Computed values

crystal	symmetry	method	result	lab value
GaWN3	Cmme	r²SCAN	ρ_calc 5.56 g/cm^3; decomposition energy ΔE_d (compound minus competing phases) 214 meV per atom; atomisation energy per atom 5.35 eV atom⁻¹	-
CaY15In15SiO48	P1	HSE06	ρ_calc 6.36 g/cm^3; decomposition energy ΔE_d (compound minus competing phases) 79 meV per atom	-
Bi₃Co	P2₁/c, monoclinic	r²SCAN	ρ_calc 10.19 g/cm^3; decomposition energy ΔE_d (compound minus competing phases) 146 meV per atom; atomisation energy per atom 2.75 eV atom⁻¹; DOS at E_F 0.41 per eV per atom	-
Sc3SiB4	P-6m2	r²SCAN	ρ_calc 3.51 g/cm^3; decomposition energy ΔE_d (compound minus competing phases) 116 meV per atom; atomisation energy per atom 5.97 eV atom⁻¹; DOS at E_F 0.43 per eV per atom	-
PtZrO4	P-421m	r²SCAN	ρ_calc 8.14 g/cm^3; decomposition energy ΔE_d (compound minus competing phases) 83 meV per atom; atomisation energy per atom 5.89 eV atom⁻¹	-
Hf₉Bi₁₂Te₁₆	P3̄, trigonal	r2SCAN+rVV10	ρ_calc 8.47 g/cm^3; decomposition energy ΔE_d (compound minus competing phases) 35 meV per atom; atomisation energy per atom 4.15 eV atom⁻¹; DOS at E_F 0.25 per eV per atom	-
Sn₁₀Cd₁₁Li₁₈S₃₈	P1, triclinic	r²SCAN	ρ_calc 3.46 g/cm^3; decomposition energy ΔE_d (compound minus competing phases) 26 meV per atom; atomisation energy per atom 3.37 eV atom⁻¹	-
Cs2Rb2PdTe2Cl2	Cmmm	rev-vdW-DF2	ρ_calc 4.63 g/cm^3	-
In₅Pt₂Hf₄	P2/m, monoclinic	r²SCAN	ρ_calc 12.03 g/cm^3; decomposition energy ΔE_d (compound minus competing phases) 45 meV per atom; atomisation energy per atom 5.00 eV atom⁻¹; DOS at E_F 0.40 per eV per atom	-
Zr₂YN₅	P4/mmm, tetragonal	r²SCAN	ρ_calc 5.15 g/cm^3; decomposition energy ΔE_d (compound minus competing phases) 271 meV per atom; atomisation energy per atom 6.24 eV atom⁻¹; DOS at E_F 0.35 per eV per atom	-
Zr₄TlTe₅	P3m1, trigonal	r2SCAN+rVV10	ρ_calc 7.67 g/cm^3; decomposition energy ΔE_d (compound minus competing phases) 19 meV per atom; atomisation energy per atom 4.83 eV atom⁻¹; DOS at E_F 0.36 per eV per atom	-
Pr2Ru3Ge5	P4/mnc	PBEsol	ρ_calc 8.87 g/cm^3; DOS at E_F 0.31 per eV per atom	-
LiCr4Rh(CO)20(C2HNF2)3(CN)F2	P1	r2SCAN+rVV10	ρ_calc 2.19 g/cm^3; decomposition energy ΔE_d (compound minus competing phases) 535 meV per atom; atomisation energy per atom 5.44 eV atom⁻¹	-
NaO2	Cmcm	r²SCAN	ρ_calc 2.58 g/cm^3; decomposition energy ΔE_d (compound minus competing phases) -47 meV per atom; atomisation energy per atom 3.13 eV atom⁻¹	NaO2 (cubic, Fm-3m): density 2.21 g/cm³ (calculated from lattice constants, X-ray)
CdLi₂SiSe₄	Pmn2₁, orthorhombic	r2SCAN+rVV10	ρ_calc 4.12 g/cm^3; decomposition energy ΔE_d (compound minus competing phases) -18 meV per atom; atomisation energy per atom 3.48 eV atom⁻¹	-
Li2V6C11	Fmmm	r²SCAN	ρ_calc 3.95 g/cm^3; decomposition energy ΔE_d (compound minus competing phases) 112 meV per atom; atomisation energy per atom 6.34 eV atom⁻¹; DOS at E_F 0.43 per eV per atom	-